First-principles data

| formula | symmetry | case | theory | result |
|---|---|---|---|---|
| W2GeSi3 | Amm2 | neutral W vacancy (next to 2 Ge and 8 Si), 36-atom cell | DFT-PBE | electronic density of states near the Fermi level (within about 0.4 eV) 0.150 states/eV per atom |
| monoclinic InGaBAl3P6 | Cm, #8 | - | rSCAN | electron effective mass m* 0.27 m_e |
| monoclinic AlGaP2 | Cm, #8 | - | revPBE+D3(BJ) | E_form -0.50 eV atom⁻¹ |
| (11-20)-oriented rhombohedral Ag2In surface | R3m, #160 | film 9.1 angstroms in thickness | MACE-MPA-0 (machine-learned potential) | surface formation energy 0.50 J/m² |